Calculated properties

Formula, Space group, Case, Theory, Remark, Result
ordered GaAs0.875P0.125, F-43m, "antisite phosphorus on the gallium sublattice, on the 16e position, fractional coordinates 0.13, 0.13, 0.13", r2SCAN with HSE06 band edges, further charges may be stable, "zero-phonon transition energy for hole capture by the q = 0 defect 0.86 eV; relaxation energy E_rel (hole capture, initial charge 0) 0.16 eV; average phonon energy ⟨ħω⟩ for hole trapping at a defect of charge 0 24 meV; S (Huang–Rhys, lower bound) for h⁺ capture at q = 0 6.6; crossing-point barrier for nonradiative multiphonon hole capture by the center in charge state 0 0.74 eV; emission peak energy for radiative hole capture in charge state 0 0.69 eV"
CuxAg1−xInTe2 (x = 0.9), I-42d, randomly mixed alloy, r2SCAN+rVV10, -, ΔHf -0.33 eV per atom
La3MgO(110) surface, Pm-3m, "terminated by half a plane of La, with LaMgO beneath", r2SCAN+rVV10, -, γ_surf 1.24 J m⁻²
Ni15CuAl4, P4/mmm, "neutral aluminum vacancy, Wyckoff position 2h (0.5, 0.5, 0.2), in the Al-rich limit", r²SCAN, -, formation energy before relaxation 3.62 eV; Δμ_tot 1.5 μB
CaIrGe3(100) surface, I4mm, "CaIrGe3-terminated, with CaIrGe3 beneath", r²SCAN, -, WF 4.17 eV
Hg0.114Mg0.886Te, F-43m, random alloy, r2SCAN+rVV10, -, volume per atom 33.5 Å³/atom
NiVTe5, Cmcm, -, r2SCAN+rVV10, -, basal spacing of the crystal 6.49 Å; minimum interlayer atom–atom distance 3.84 Å
BiScSe3(10-2) surface, P21/m, "Se-terminated, with Se and Sc beneath, from the bulk band edges", HSE, -, E_vac − E_CBM 3.94 eV
PbV2O6, C2/m, -, r2SCAN+rVV10, -, single-layer ionisation potential 7.75 eV; monolayer electron affinity χ 5.19 eV; geometric thickness of one layer (without vdW radii) 8.71 Å; basal spacing of the crystal 8.72 Å; minimum interlayer atom–atom distance 2.80 Å
cubic GaSb, -, substitutional tellurium on the antimony site, HSE, -, magnetic moment (q = +1) 0 μB
Hf5CN4(10-11) surface, R-3m, "terminated by half a plane of Hf, with N, Hf, N, Hf and C beneath", r²SCAN, -, isotropic surface stress f (tensile positive) -0.6 N/m
ZnGeAsP(001) surface, Cc, "terminated by half a plane of AsP, with ZnGe beneath, from the bulk band edges", HSE, -, E_vac − E_CBM 3.90 eV
HfZr4C5, I4/mmm, "(101) surface, ending in half a plane of C over Zr, C and Hf", r²SCAN, -, WF 3.65 eV
Y4SnTe3(101) surface, I4/mmm, "terminated by half a plane of YTe, with YTe and YSn beneath", r2SCAN+rVV10, -, outward displacement of the outermost Te atoms relative to the slab centre 0.17 Å; outward displacement of the outermost Y atoms relative to the slab centre -0.34 Å
tetragonal YNbO4, -, self-trapped electron polaron, r²SCAN, -, energy gain of the trapped state over the delocalized state 0.70 eV; energy level below the conduction band minimum 1.64 eV; lattice distortion energy 0.94 eV; activation energy for hopping 0.27 eV
Ba2Pd4AgSb3(001) surface, P-4m2, "terminated by half a plane of Ba, with Pd beneath and, on the other side, terminated by half a plane of Ba, with Sb beneath", r²SCAN, -, surface energy averaged over both terminations 0.92 J m⁻²; isotropic part of the mean tensile surface stress 0.0 N/m